{"compound": "Si-N cleavage reaction in the SiN_x wet etch by aqueous H3PO4 (model cluster Si(NH2)2(OH)-NHSiH3)", "system": "with 3 extra explicit water molecules and 1 M etchant, via an associative route", "method": "ωB97M-V/SMD//B3LYP-D4", "remark": "this method missed its lab check", "E_el(TS2, 2 H transfers) − E_el(separated reactants) [kJ/mol]": -104.8, "relative electronic energy of the second intermediate (adduct, separated reactants set to zero) [kJ/mol]": -148.0, "electronic energy of the third transition state (formation of the Si–O bond) with respect to the isolated reactants [kJ/mol]": -105.3}
{"compound": "aqueous cleavage of the Si-Ge bond of SiH2-Ge on an edge of a ten-atom cage cut from silicon and capped with H, as on a (100) face, with Si elsewhere (a cluster model of SiGe) by F⁻", "system": "with 3 extra explicit water molecules and 1 M etchant, via an associative route", "method": "ωB97M-V/SMD//B3LYP-D4", "remark": "this method missed its lab check; no saddle was found, so a constrained structure stands in for it", "TS2 electronic energy (Si-Ge bond breaks, vs. free reactants) [kJ/mol]": -0.9}
{"compound": "aqueous-phase Si–Cl bond breaking induced by the HF2⁻ ion in SiH(SiH3)2–Cl (model cluster for halogen-etched silicon)", "system": "with 3 extra explicit water molecules and 1 M etchant, via an associative route", "method": "ωB97M-V/SMD//B3LYP-D4", "remark": "this method missed its lab check; no saddle was found, so a constrained structure stands in for it", "TS2 electronic energy (Si-Cl bond breaks, vs. free reactants) [kJ/mol]": -70.5}
{"compound": "reaction of aqueous HF plus H3O⁺ that breaks the Zr–N bond in a Zr(OH)3-NHZr(OH)3 cluster representing the oxidized surface of zirconium nitride", "system": "reactants plus 3 explicit H2O, preformed etchant complex conc. 1 M, incoming group attaches to the metal first", "method": "ωB97M-V/SMD//B3LYP-D4", "remark": "this method missed its lab check; includes the metal's uptake of water; the metal may hold too few waters; forms with a further bridge, which can be much lower, were left out", "electronic energy of the second transition state (Zr–N bond breaking with 2 hydrogen transfers) with respect to the isolated reactants [kJ/mol]": -270.6}